Simulation summary

AlIn5P4Sb2 [Cm] was studied in optPBE-vdW, where its average volume per atom equals 28.9 Å³ per atom.